First-principles data

Task: estimate the r2SCAN+rVV10 result for Se-Ge glass (43 at.% Ge, balance Se) (remark: a learned potential made the glass).
Answer: volumetric mass density 4.590 g/cm^3, elastic modulus (E) 24.7 GPa, average atomic coordination 2.84, mean nearest-neighbour bond distance 2.448 Å and formation energy -0.162 eV per atom

Task: estimate the r2SCAN with HSE06's shift result for titanium bismuth oxide glass (Ti0.82Bi0.18O1.91) (remark: a learned potential made the glass).
Answer: calculated Tauc-plot optical bandgap 3.83 eV and refractive index n at λ = 633 nm 2.433